Simulation summary

Q: What does PBE+D3(BJ) give for MgSn2CdS4 (Cmmm)?
A: The density of states within about 0.2 eV of the Fermi energy is 0.144 states/eV per atom.

Task: estimate the r²SCAN result for a two-dimensional crystal of PtTe.
Answer: density of states within about 0.2 eV of the Fermi energy 0.545 states/eV per atom